At the B2GP-PLYP-D3(BJ)//ωB97X-D3(BJ) level, dissociative electron ionisation of an isolated FeH(CO) molecule into FeH⁺, neutral CO and 2 outgoing electrons (remark: not checked against measurements; spin-contaminated) shows a 0 K thermochemical threshold energy of 9.14 eV.

At the binary-encounter-Bethe (BEB) theory on Hartree-Fock orbitals with an ωB97M-V threshold level, gaseous MgCl(SH) (name: chloro(sulfanyl)magnesium) (remark: not checked against measurements) shows a ⟨σ_ion v⟩ for Maxwellian electrons at kT_e = 2 eV of 3.3e-16 m³/s, a ⟨σ_ion v⟩ for Maxwellian electrons at kT_e = 3 eV of 2.7e-15 m³/s, a ⟨σ_ion v⟩ for Maxwellian electrons at kT_e = 5 eV of 1.7e-14 m³/s and a ⟨σ_ion v⟩ for Maxwellian electrons at kT_e = 10 eV of 8.1e-14 m³/s.

According to r2SCAN on HSE06 geometries, Mg on Ti's site in tetragonal SrTiO3 (I4/mcm) (charge -1, spin 1/2, about C1 symmetry, nucleus: O with 1 Ti at 1.82 Å, 1 Mg at 2.03 Å and 3 Sr at 2.61 to 2.83 Å, 2.94 Å from the atom with the most spin) (remark: this charge is never the stable one; some of the distortion may be the host's own) has a nuclear quadrupole coupling constant of ¹⁷O of -0.86 MHz and a Voronoi spin population of the atom of 0.033 electrons.

According to DD-r2SCAN, a B–O defect pair (B_Si–Oᵢ) in 4H-CSi (P6₃mc, hexagonal) (lowest-energy configuration for each charge state) (remark: not checked against measurements) has a (1-/0) acceptor level above the valence band of 1.27 eV, a pressure coefficient of the (0/-1) transition level relative to the valence band maximum of -15 meV/GPa and a pressure coefficient of the energy separation from the (0/-1) level up to the CBM of 18 meV/GPa.

According to r2SCAN+rVV10 with HSE06 band edges, C on S's site in 3R-MoS2 (R3m) (on the 3a site with 3 Mo neighbours at a mean 2.40 Å) (remark: such peaks were too low in GaN) has a PL band maximum ħω_max for radiative capture of a CBM electron in charge state 0 of 0.57 eV.

At the harmonic transition-state theory on r2SCAN+rVV10//rev-vdW-DF2 level, the reaction AlH3(N(CH3)3)* → AlH2(N(CH3)3)* + H* on Al/Ni-terminated NiAl(110) precovered with 1.8 (Cp) per nm² (supercell area of 1.64 nm²) (remark: the same calculation in rev-vdW-DF2 missed its lab check on clean surfaces' barriers; may be too fast, as any rise to the separated fragments isn't counted) shows a log10 k_f(200 °C) in s⁻¹ of 11.0, a log10 k_f(300 °C) in s⁻¹ of 11.4, a log10 k_f(400 °C) in s⁻¹ of 11.7 and a decadic logarithm of the reactive sticking coefficient at 300 °C in the absence of blocking by the layer of 0.0.

At the PBE0-D3(BJ)//ωB97X-D3(BJ) level, TaFCl₄ → TaFCl₃ + Cl (gas phase) (remark: not checked against measurements) shows a BDE(0 K) of 3.83 eV.

At the ωB97M-V//ωB97X-D3(BJ) level, gaseous AlH(OEt) (name: ethoxohydridoaluminium) shows an E(cation//cation) − E(cation//neutral) of -0.95 eV and an energy change of the anion on relaxation from the neutral geometry of -0.37 eV.

At the scalar-relativistic ωB97M-V level, a two-atom system of uncharged Li and Ca in free space (energies in the center-of-mass system, collision at zero impact parameter, lowest state found) (remark: not checked against measurements) shows a minimum interatomic separation R_min in a collision at 1 eV of 2.320 angstrom, a minimum interatomic separation R_min in a collision at 3 eV of 1.780 angstrom, a minimum interatomic separation R_min in a collision at 10 eV of 1.267 angstrom, a minimum interatomic separation R_min in a collision at 30 eV of 0.959 angstrom, a minimum interatomic separation R_min in a collision at 100 eV of 0.643 angstrom and a minimum interatomic separation R_min in a collision at 300 eV of 0.4195 angstrom.

According to HSE06 on r2SCAN+rVV10 geometries, cerium-doped Pca2_1 ZrO₂ (6.25% of cation sites) with the dopants filling neighbouring cation planes perpendicular to the polar c axis successively (mechanically free Zr₃₀Ce₂O₆₄ cell, single-domain switching, spacer layers turning polar and polar layers nonpolar) has a calculated band-gap energy (at the transition state) of 4.08 eV.

According to HSE06, a Si dangling bond (backed by three N) near the interface of SiO2 on Si3N4 (model 2) (at a depth of 2.4 Å in amorphous Si₃N₄ from interface 2) (remark: one site in one model) has a net magnetic moment (spin only) in charge state 0 of 1 μ_B, a d(Si–N), shortest bond of the Si atom, q = 0 of 1.762 angstrom, an IAO-based partial atomic charge on Si at total charge 0 of 1.08 e and a Hirshfeld spin population of the most spin-polarized atom, Si, charge state 0 of 0.64 μ_B.

At the optB88-vdW//rev-vdW-DF2 level, RhCl(CO)₂_ads + AlH₂_ads → Rh(CO)₂_ads + AlH₂Cl_ads over Rh(111) (remark: the same calculation in rev-vdW-DF2 missed its lab check; a bond is so stretched that an adsorbate may be little more than its pieces; the barrier may be far too high, as the path may not begin at the reactant's lowest pose; only an estimate, as no saddle converged; further bonds break past the saddle) shows an energy barrier measured from the isolated adsorbed reactants of 0.53 eV.

At the PBEsol on HSE06 geometries level, substitutional Cd (Cd_Si) in Si-I (charge +1, spin 3/2, about Td symmetry, nucleus: Si with 4 Si at 2.33 to 2.36 Å, 3.89 Å from the atom with the most spin, mean of 12 alike) (remark: the isotropic part lacks core polarization) shows an isotropic hyperfine interaction with the ²⁹Si nucleus of 0.09 MHz and a silicon-29 dipolar hyperfine coupling constant (A∥ − A_iso)/2 of -1.02 MHz.

According to LAK on r2SCAN geometries, an O atom (bonded to 1 In and 2 Ga; 2.86 Å from the defect) at an O vacancy holding two H (charge 0; as two H on metals; the missing O was bonded to 1 In and 2 Ga; nearest metals Ga at 2.1 Å, Ga at 2.4 Å, In at 2.5 Å, Ga at 2.9 Å and Ga at 3.3 Å) in amorphous InGaZnO_x (In/Ga/Zn molar ratio 1/4/1) (remark: such values missed their lab check; a learned potential made the glass) has an electric quadrupole coupling constant C_Q of the O-17 nucleus of 5.47 MHz.

At the r2SCAN+rVV10 level, a Cl atom (in ClMoO2; bonded to Mo) of the adsorbed product of the step O-H* + MoO2Cl2 → O-MoO2Cl* + HCl on hydroxylated monoclinic HfO₂(1̄11) surface (2.3 terminal OH/nm², 2.3 bridging OH/nm²) (adsorption density 0.76 nm⁻²) (remark: the product may have lower forms) shows a chlorine–molybdenum bond length of 2.27 angstrom and a vertical offset Δz from the highest non-H atom of the pre-adsorption surface of 2.9 angstrom.

At the r2SCAN+rVV10 level, a vacuum-separated ZrO₂ (101) slab containing 8 cation planes and constructed from the non-centrosymmetric orthorhombic structure (space group Pca2_1) (polar axis c, with 1 × (O²⁻ added on the positive face and O²⁻ taken off on the negative face) per 37 Å² cell) (remark: not checked against measurements) shows an interlayer separation Δz between cation planes 1 and 2 (plane 1 at the positive polar surface) of 1.661 angstrom, an interlayer separation Δz between cation planes 2 and 3 (plane 1 at the positive polar surface) of 1.841 angstrom, an interlayer separation Δz between cation planes 3 and 4 (plane 1 at the positive polar surface) of 1.771 angstrom, an interlayer separation Δz between cation planes 4 and 5 (plane 1 at the positive polar surface) of 1.826 angstrom, an interlayer separation Δz between cation planes 5 and 6 (plane 1 at the positive polar surface) of 1.801 angstrom and an interlayer separation Δz between cation planes 6 and 7 (plane 1 at the positive polar surface) of 1.860 angstrom.

At the r2SCAN+rVV10 level, one He atom in Si₃N₄ glass (at the migration bottleneck of one model cell, inside a ring containing 4 Si and 4 N, centre 1.62 Å from the nearest atom of the guest-free glass, minimum guest–host distance 1.78 Å (He–Si)) (remark: a learned potential made the glass) shows a hop length d over the migration barrier of 3.3 angstrom, a net displacement of the most displaced host atom in the barrier-crossing event of 0.1 angstrom, a migration energy E_m for that individual jump from its shallower side, computed with coarser settings of 0.96 eV and an energy barrier for that single jump from its lower-energy side at coarser settings of 1.54 eV.

At the PBEsol level, Sn on Mo's site at the 1/2⟨111⟩ screw dislocation in Mo (Im-3m) (Burgers vector 1/2⟨111⟩, line along ⟨111⟩, one defect per 8.1 Å of line) (remark: the same calculation in r2SCAN missed its lab check in other metals) shows a binding energy to the dislocation (positive = attractive) of 0.58 eV.

According to DD-r2SCAN + one-dimensional multiphonon theory with HSE06 coupling, a vacant B site (Vac_B) in cubic AsB (F4̄3m, cubic) (net magnetization 3 μB (q = 0), 2 μB (q = -1)) (remark: the spin is unsure; from an extrapolated curve; other routes probably dominate; such values missed their lab check badly, and real capture can be far faster) has a direct MPE hole capture cross section at 300 K (initial charge -1) of 2.1e-19 cm².

According to ωB97M-V/C-PCM//B3LYP-D4 with no outer waters, the aqueous equilibrium [Co(H2O)6]²⁺ + C3H10N2 ⇌ [Co(C3H10N2)(H2O)4]²⁺ + 2 H2O (ligand, in any protonation state: 1,3-diaminopropane) (remark: the same calculation in ωB97M-V/SMD missed its lab check) has a log10 of the association constant at 25 °C of 12.8.

At the CCSD(T)//ωB97X-D3(BJ) level, gaseous SiMe2Cl2 (name: dichlorodimethylsilane) (remark: not checked against measurements; the ion is at best metastable) shows an anion VDE of 2.13 eV.

At the r2SCAN+rVV10 level, a loss peak (mostly the O-H stretch of OH bonded to Si) in the infrared difference spectrum (after less before, reacting groups only, field normal to the surface, 20 cm-1 line width) of the step O-H* + Si(nPr)(OMe)3 → O-Si(nPr)(OMe)2* + MeOH on amorphous SiO₂ slab bearing 4.1 OH per square nanometer of surface (1.5 nm² surface cell) (remark: not checked against measurements; one small patch, and a learned potential made the glass; the product may have lower forms) shows a lost infrared intensity, normalised to one cell and quoted for a single line of matching height of 60 km/mol.

According to transition-state theory on HSE06-D3(BJ)//r2SCAN+rVV10, the reaction SiH2Cl2(g) → SiHCl2* + H* (dissociative adsorption) at the two atoms of one dimer (bare Ge and bare Ge) on clean Ge(001)-2x1 with its in-plane lattice constant changed by +1.5% (2.64 nm² supercell) (remark: r2SCAN+rVV10 missed its lab check on barriers) has a log₁₀ of the rate of crossing the barrier from the gas, per free site, in s⁻¹, at p = 1 Torr and T = 300 °C of 1.1, a log₁₀ of the rate of crossing the barrier from the gas, per free site, in s⁻¹, at p = 1 Torr and T = 400 °C of 1.1, a log₁₀ of the rate of crossing the barrier from the gas, per free site, in s⁻¹, at p = 1 Torr and T = 500 °C of 1.1, a log10 k (s⁻¹) for barrier crossing from the adsorbed state, 300 °C of 7.1, a log10 k (s⁻¹) for barrier crossing from the adsorbed state, 400 °C of 7.8 and a log10 k (s⁻¹) for barrier crossing from the adsorbed state, 500 °C of 8.3.

At the LAK on r2SCAN geometries level, a Ga atom (bonded to 5 O; 3.81 Å from the defect) at an O vacancy holding one H (charge +1; as H on metal; the missing O was bonded to 1 In, 1 Ga and 2 Zn; nearest metals Ga at 1.9 Å, Zn at 2.1 Å, Zn at 2.5 Å, In at 2.6 Å and Ga at 3.5 Å) in amorphous InGaZnO₄ generated with a cooling rate of 3 K/ps (remark: such values missed their lab check; a learned potential made the glass) shows a ⁷¹Ga quadrupolar coupling constant C_Q of -16.5 MHz.